Simulation summary

| Crystal | Space group | System | Functional | Mean distance from Y to its 12 nearest neighbours [Å] |
|---|---|---|---|---|
| LaYRh$_2$As$_2$ | Pmm2 | (2+2) SL | DFT (r2SCAN) | 3.159 |